Calculated properties

| Formula | System | Method | Remark | Result |
|---|---|---|---|---|
| initially bare Ge(100), with buckled dimers (p(2×2)), after adsorbing 7.8 I per nm² | reaction I(g) → I(surface), 1.28 nm² cell | r2SCAN+rVV10 | this method missed its lab check on metals; a rebuilt layer, which a real surface needn't reach | avg. reaction energy, zero to current coverage -2.33 eV |
| surface formed by adsorbing HBr on bare rutile GeO₂(110) at an areal density of 0.9 nm⁻² | reaction HBr(g) → HBr(surface, split or whole), simulation cell with a 1.07 nm² cross-section parallel to the surface | HSE06//r2SCAN+rVV10 | not checked against measurements; sensitive to the slab's thickness | avg. reaction energy, zero to current coverage -1.55 eV |
| rearranged bare monoclinic ZrO₂(001) after adsorption of 0.9 HBr/nm² | reaction HBr(g) → HBr(surface, split or whole), simulation cell with a 1.07 nm² cross-section parallel to the surface | RPBE//r2SCAN+rVV10 | not checked against measurements | avg. reaction energy, zero to current coverage -1.84 eV |
| N-adsorbed Rh(100) (θ = 10.5 N/nm², initially adsorbate-free surface) | reaction NH3(g) → N(surface) + 3/2 H2(g), simulation cell with a 1.15 nm² cross-section parallel to the surface | RPBE//r2SCAN+rVV10 | r2SCAN+rVV10 missed its lab check; a rebuilt layer, which a real surface needn't reach; r2SCAN+rVV10's magnetism here may be an artefact | avg. reaction energy, zero to current coverage 1.15 eV |
| initially bare α-MoO3(010), after replacing 3.1 O per nm² by S | reaction O(surface) + H2S(g) → S(surface) + H2O(g), 1.29 nm² cell | r2SCAN+rVV10 | not checked against measurements; the slab may be too thin | avg. reaction energy, zero to current coverage -0.13 eV; mean differential reaction energy over the coverage step from 1.5 per nm² to this coverage -0.13 eV |
| SrO-terminated tetragonal SrTiO₃ (001), bare before modification, with 2.5 O/nm² substituted by 2 F each | reaction O(surface) + 2 HF(g) → 2 F(surface) + H2O(g), simulation cell with a 1.21 nm² cross-section parallel to the surface | r2SCAN+rVV10 | not checked against measurements | avg. reaction energy, zero to current coverage -2.64 eV; mean differential reaction energy over the coverage step from 0.8 per nm² to this coverage -2.59 eV |
| initially bare Au(100), after adsorbing 3.0 S per nm² | reaction S(g) → S(surface), 1.34 nm² cell | rev-vdW-DF2//r2SCAN+rVV10 | r2SCAN+rVV10 missed its lab check | avg. reaction energy, zero to current coverage -3.84 eV |
| rearranged form of α-cristobalite SiO2(101) with NH2, after adsorbing 0.6 HCl per nm² | reaction HCl(g) → HCl(surface, split or whole), 1.63 nm² cell | HSE06//r2SCAN+rVV10 | not checked against measurements; the surface is metastable, as it has a lower form | avg. reaction energy, zero to current coverage -0.54 eV |
| I-covered CoSi₂(111), Si-Co-Si trilayer terminated (8.2 I per nm², starting from the bare surface) | reaction 1/2 I2(g) → I(surface), simulation cell with a 1.10 nm² cross-section parallel to the surface | rev-vdW-DF2//r2SCAN+rVV10 | not checked against measurements | avg. reaction energy, zero to current coverage -1.20 eV; mean differential reaction energy over the coverage step from 3.6 per nm² to this coverage -1.00 eV |
| initially bare Pd(111), after adsorbing 7.6 O per nm² | reaction O(g) → O(surface), 0.79 nm² cell | RPBE//r2SCAN+rVV10 | r2SCAN+rVV10 missed its lab check; a rebuilt layer, which a real surface needn't reach; its electronic state is in doubt; r2SCAN+rVV10's magnetism here may be an artefact | avg. reaction energy, zero to current coverage -3.43 eV |
| F-adsorbed Ag(111) (θ = 20.8 F/nm², initially adsorbate-free surface) | reaction F(g) → F(surface), simulation cell with a 0.86 nm² cross-section parallel to the surface | RPBE//r2SCAN+rVV10 | r2SCAN+rVV10 missed its lab check; a rebuilt layer, which a real surface needn't reach | avg. reaction energy, zero to current coverage -2.87 eV |
| N-adsorbed Mo(211) (θ = 6.2 N/nm², initially adsorbate-free surface) | reaction 1/2 N2(g) → N(surface), simulation cell with a 0.97 nm² cross-section parallel to the surface | rev-vdW-DF2//r2SCAN+rVV10 | r2SCAN+rVV10 missed its lab check; r2SCAN+rVV10's magnetism here may be an artefact | avg. reaction energy, zero to current coverage -1.59 eV; mean differential reaction energy over the coverage step from 4.1 per nm² to this coverage -1.61 eV |
| rearranged, initially bare β-Si₃N₄(0001) with 1.3 N/nm² each replaced by 3 Br | reaction N(surface) + 3 HBr(g) → 3 Br(surface) + NH3(g), simulation cell with a 1.50 nm² cross-section parallel to the surface | r2SCAN+rVV10 | not checked against measurements; a rebuilt layer, which a real surface needn't reach; its edge-sharing tetrahedra may be unusually reactive | avg. reaction energy, zero to current coverage -7.18 eV; mean differential reaction energy over the coverage step from 0.7 per nm² to this coverage -7.90 eV |
| 29.8 F/nm² adsorbed on the initially bare 4H-SiC (112̄0) surface | reaction HF(g) → F(surface) + 1/2 H2(g), simulation cell with a 1.07 nm² cross-section parallel to the surface | RPBE//r2SCAN+rVV10 | r2SCAN+rVV10 missed its lab check on metals; a rebuilt layer, which a real surface needn't reach | avg. reaction energy, zero to current coverage -0.81 eV |
| initially bare Si(100), with buckled dimers (p(2×2)), after adsorbing 1.7 N per nm² | reaction 1/2 N2(g) → N(surface), 1.18 nm² cell | rev-vdW-DF2//r2SCAN+rVV10 | r2SCAN+rVV10 missed its lab check on metals; a rebuilt layer, which a real surface needn't reach | avg. reaction energy, zero to current coverage -1.16 eV |
| amorphous Si₂N₂O slab with 1.7 NH₂, 3.4 OH and 3.4 NH per square nanometre, after adsorbing 6.8 HCl per square nanometre | reaction HCl(g) → HCl(surface, split or whole), simulation cell with a 1.18 nm² cross-section parallel to the surface | rev-vdW-DF2//r2SCAN+rVV10 | not checked against measurements; a rebuilt layer, which a real surface needn't reach; its edge-sharing tetrahedra may be unusually reactive; one patch of a glass that a learned potential made; the starting surface has a lower form | avg. reaction energy, zero to current coverage -1.06 eV; mean differential reaction energy over the coverage step from 5.1 per nm² to this coverage -0.75 eV |